Calculated properties

| Compound | Space group | Case | Theory | Result |
|---|---|---|---|---|
| Cs2Cr3Se4 | Cm | - | r²SCAN | bulk modulus K 20 GPa |
| Cr1 O5 Ru1 | No. 4 | - | r2SCAN+rVV10 | net spin moment 0.0 Bohr magnetons per atom |
| NiBi$_{6}$Ca$_{5}$O$_{12}$Cl$_{6}$ | Amm2, No. 38 | - | r2SCAN+rVV10 | formation energy from the elements -2.1 eV/atom |
| HfInSbS$_{5}$ | P2$_{1}$/m, No. 11 | - | r²SCAN | net spin moment 0.0 Bohr magnetons per atom |
| V7CrGa4N4 | C2/m | - | r²SCAN | formation energy from the elements -0.8 eV/atom |
| V2GaSn | Cmmm | - | r²SCAN | volume per atom 19 Å3/atom |
| TiGe$_{2}$O$_{6}$ | P4$_{2}$/mnm, No. 136 | - | r2SCAN+U | net spin moment 0.0 Bohr magnetons per atom |
| AlY$_{3}$N$_{4}$ | Pca2$_{1}$, No. 29 | - | r²SCAN | calculated density 5.29 g/cm3; energy relative to the most stable decomposition products 59 meV/atom; cohesive energy of the solid 6.21 eV/atom |
| Ti$_{2}$MgTe$_{4}$ | Fd$\bar{3}$m, No. 227 | (111)-oriented surface | r2SCAN+rVV10 | specific surface energy 0.5 J/m² |
| ClF$_{6}$ | Im$\bar{3}$m, No. 229 | - | r²SCAN | formation energy from the elements -0.5 eV/atom |
| Zr$_{3}$KF$_{13}$ | R$\bar{3}$m, No. 166 | (0001)-oriented surface | r2SCAN+rVV10 | valence band maximum below the vacuum level 7.9 eV |
| OsBi$_{2}$LiO$_{6}$ | R3, No. 146 | - | HSE06 | theoretical energy gap 2.1 eV |
| SrZn2MoN4 | I-42m | - | r²SCAN | volume per atom 13 Å3/atom |
| PtGaTaTe5 | C2/m | - | r2SCAN+rVV10 | calculated density 7.73 g/cm3; energy relative to the most stable decomposition products 26 meV/atom; cohesive energy of the solid 4.15 eV/atom |
| Os$_{2}$MnO$_{6}$ | P$\bar{3}$1m, No. 162 | - | r2SCAN+U | theoretical smallest direct band-gap energy E$_{g}$,dir 0.60 eV |
| Al$_{2}$FeLu | Cmcm, No. 63 | - | r²SCAN | volume per atom 17 Å3/atom |
| Sr3ZrSe5 | C2/m | - | r²SCAN | volume per atom 30 Å3/atom |
| Bi$_{4}$Ag$_{2}$Se$_{7}$ | R$\bar{3}$m, No. 166 | - | r2SCAN+D4 | formation energy from the elements -0.3 eV/atom |
| SnZnAs$_{2}$ | R3m, No. 160 | start: r²SCAN | G0W0's levels and their symmetry (from r2SCAN, with HSE06's spin-orbit coupling) | G0W0 class margin 0.17 eV; E$_{inv}$ (G0W0, negative for inverted bands) -0.17 eV |
| Al$_{8}$IrRh$_{7}$ | R3m, No. 160 | (01$\bar{1}$2)-oriented surface | r²SCAN | specific surface energy 1.8 J/m² |
| Ca2LuY2Co5C5 | P-4m2 | - | r²SCAN | max. atomic moment 1.52 μB; magnetic polarization J 0.00 T; absolute value of the spin polarization at E$_{F}$ 0.00 %; energetic preference for ferromagnetism over the lowest-lying alternative ordering -62 meV per magnetic atom |
| BaCaAuAs2 | C2/m | no spin | r²SCAN | calculated density 6.53 g/cm3; cohesive energy of the solid 3.71 eV/atom; total density of states (TDOS) at E$_{F}$ 0.034 per eV per atom |
| chrisstanleyite (Pd$_{3}$Ag$_{2}$Se$_{4}$) | - | - | r²SCAN | calculated density 8.04 g/cm3; cohesive energy of the solid 3.45 eV/atom; total density of states (TDOS) at E$_{F}$ 0.069 per eV per atom |
| GaMn$_{5}$Se$_{8}$ | F$\bar{4}$3m, No. 216 | - | the calculation of magnetocrystalline anisotropy (cubic symmetry alone, to second order) | self-consistent r2SCAN magnetocrystalline anisotropy constant K 0.00 MJ/m³; self-consistent r2SCAN magnetic anisotropy energy per magnetic atom 0.000 meV; anisotropy field μ0H_A (self-consistent r2SCAN) 0.0 T; theoretical maximum BH product from self-consistent r2SCAN calculations 0 kJ/m³; magnetic hardness parameter κ (self-consistent r2SCAN) 0.00 |